Calculated properties

Crystal, System, Theory, Remark, E(pre-reaction complex) − E(surface) − E(gas-phase reactant) [eV], Overall reaction energy ΔE (isolated reactants → isolated products) [eV], E(adsorbed products before desorption) − E(separated reactants) [eV], Energy change on desorption of the product molecule (adsorbed → gas) [eV]
α-cristobalite SiO2(101) with 4.9 single silanols per nm², "reaction O-SiH2Me* + NH3 → O-SiHMe(NH2)* + H2 (co-reactant's ligand exchange; following O-H* + SiH3Me → O-SiH2Me* + H2; the grafted Si is bonded to one O of the surface), 1.63 nm² cell", HSE06-D3(BJ)//r²SCAN+rVV10 with a CCSD(T) cluster correction, not checked against measurements, -0.67, -0.84, -0.91, 0.06